Sr2Mn2OTe2F2 (space group I4/mmm), -0.5% uniaxial strain along [110] by CHGNet 0.3.0 (machine-learned potential) => strain energy per atom 0.099 meV/atom, σ_uniaxial (tensile > 0) -0.268 GPa
α-beryllium oxide, +2% uniaxial deformation along [11̄00], cell otherwise fixed by Tersoff (force field) => strain energy per atom 4.197 meV/atom, σ_uniaxial (tensile > 0) 8.968 GPa
LaYBi2 (space group R-3m), +0.5% biaxial strain in the (10-10) plane by MACE-MPA-0 (machine-learned potential) => strain energy per atom 0.458 meV/atom, half-trace of the in-plane stress tensor (compression negative) 0.423 GPa
Ag₃LiI₄ (space group I4̄2m, No. 121), biaxial ε_∥ = +3%, (001) plane by PET-OMAD-S (machine-learned potential) => strain energy per atom 2.571 meV/atom, half-trace of the in-plane stress tensor (compression negative) 0.387 GPa
AlInCu₂Se₄ (space group I4̄, No. 82), (001) in-plane biaxial strain of +1.5%, no out-of-plane cell relaxation by PBEsol => strain energy per atom 4.462 meV/atom, half-trace of the in-plane stress tensor (compression negative) 2.037 GPa
CuAuF₆ (space group R3̄, No. 148), shear strain of +1.5% between the [0001] and [112̄0] directions by r2SCAN => strain energy per atom 0.285 meV/atom, σ_shear 0.430 GPa
Ga₂Cu₂STe₃ (space group C2, No. 5), shear strain of +1.8% between the [100] and [010] directions by PBEsol => strain energy per atom 0.993 meV/atom, σ_shear 0.725 GPa
AlGaCdSSe₃ (space group P1, No. 1), biaxial ε_∥ = +2%, (001) plane by SevenNet-0 (machine-learned potential) => strain energy per atom 2.338 meV/atom, half-trace of the in-plane stress tensor (compression negative) 0.713 GPa